First-principles data

HSE06 + spin-orbit coupling predicts that hole transport in bismuth tantalum oxide Bi3TaO7 (C2221) has a 600 K Seebeck coefficient when doped to 1e+18 carriers per cubic centimeter of 758 μV K⁻¹, a 600 K Seebeck coefficient when doped to 1e+19 carriers per cubic centimeter of 560 μV K⁻¹, a 600 K Seebeck coefficient when doped to 1e+20 carriers per cubic centimeter of 362 μV K⁻¹ and a 600 K Seebeck coefficient when doped to 1e+21 carriers per cubic centimeter of 167 μV K⁻¹.
r²SCAN + spin-orbit coupling predicts that hole transport in NbScSi2O8 (I-4m2) has a 600 K Seebeck coefficient when doped to 1e+18 carriers per cubic centimeter of 736 μV K⁻¹, a 600 K Seebeck coefficient when doped to 1e+19 carriers per cubic centimeter of 538 μV K⁻¹, a 600 K Seebeck coefficient when doped to 1e+20 carriers per cubic centimeter of 342 μV K⁻¹ and a 600 K Seebeck coefficient when doped to 1e+21 carriers per cubic centimeter of 166 μV K⁻¹.